DFT results

Calculations on the bond scission of adsorbed SiCl2N(CH3)2 that gives N(CH3)2* and SiCl2* on the Si-terminated (10-12) surface of NbSi2 with harmonic transition-state theory on rev-vdW-DF2 (remark: this method missed its lab check on barriers) yield a log10 of the forward rate constant in s⁻¹ at 200 °C of 7.6, a log10 of the forward rate constant in s⁻¹ at 300 °C of 8.7, a log10 of the forward rate constant in s⁻¹ at 400 °C of 9.4 and a lg(k_rev/s⁻¹) at 300 °C, site-normalised, unit coverages of 9.4. Calculations on the reaction Rh(acac)(cod)* + O* → Rh(acac)* + cyclo[CH(O)CH2CH2CHCHCH2CH2CH]* on Rh(211) (acac: acetylacetonate, cod: 1,5-cyclooctadiene) with RPBE//rev-vdW-DF2 (remark: the saddle is only one stage's, and another may be higher; a much lower path may exist; DFT didn't follow the whole path) yield an activation energy Ea (reference: reactants adsorbed separately) of 3.57 eV. With r2SCAN-D4//ωB97X-D3(BJ), we obtain for the electron-induced breakup of a free Co(SiCl3) molecule into atomic cobalt, the SiCl3⁺ cation and 2 outgoing electrons (remark: not checked against measurements) a thermodynamic energy threshold E_thr at 0 K of 10.54 eV. Calculations on a free-standing 1.46 nm thick (100) film of PtAl [P213] (12 atomic layers, both faces Al/Pt-terminated and cut 0.92 Å above the next Al/Pt layer) with PBEsol on rescaled r2SCAN geometries (remark: this method missed its lab check on elements' work functions) yield a Φ of 4.53 eV. Calculations on an isolated Ru adatom on two pseudomorphic Pt layers grown on Ru(0001) with transition-state theory on r2SCAN+rVV10 (remark: not checked against measurements; the adatom is metastable, as it's lower once it enters or rearranges the surface; the added element's arrangement is assumed; only a scale, as the barrier is under 3 kT) yield a hopping rate per path in the easiest direction at 400 °C of 1.3e+11 s⁻¹. With DFT (r2SCAN), we obtain for an In atom (bonded to 5 O; 3.22 Å from the defect) at an O vacancy (charge 0; the missing O was bonded to 2 In and 2 Zn; nearest metals Zn at 1.7 Å, In at 2.0 Å, Zn at 2.3 Å, In at 2.5 Å and In at 3.2 Å) in non-crystalline In–Ga–Zn oxide with [In]:[Ga]:[Zn] = 3:1:2 (remark: not checked against measurements; a learned potential made the glass; it may ionize in a larger cell; with the core hole its sign may differ) an In 1s binding energy shift in the initial-state approximation, relative to the In mean in the pristine film of 0.37 eV and an initial-state In 1s core-level shift (CLS) from the same atom's binding energy in the pristine structure of 0.12 eV. With hybrid DFT (HSE06), we obtain for O_i in a-In-Ga-Zn-O (In:Ga:Zn = 2:1:1) (at a site where it rests at charge 0 as a peroxide ion, with O bonded to In at 2.19 Å, In at 2.19 Å, and O bonded to Zn at 1.94 Å, Zn at 2.04 Å, Fermi level at the conduction band minimum, against ½O2) (remark: a learned potential made the glass; not checked against measurements, and a related check on crystals missed; one site in one model) an energy required to form the defect in charge state 0 of 0.84 eV and an energy required to form the defect in charge state -2 of -0.99 eV. Calculations on the reaction SiHCl3(g) → SiCl3* + H* (dissociative adsorption) at two neighbouring atoms of a step's edge (bare Si and bare Si) on otherwise H-covered Si(001)-2×1 with unrebonded SB steps (4.73 nm² cell) with transition-state theory on rev-vdW-DF2//r2SCAN+rVV10 (remark: r2SCAN+rVV10 missed its lab check on barriers; a spin crossing wasn't calculated; its electronic state is in doubt) yield a log10 k_ads→TS (k in s⁻¹) at 800 °C of 11.4 and a log10 k_ads→TS (k in s⁻¹) at 1000 °C of 11.5.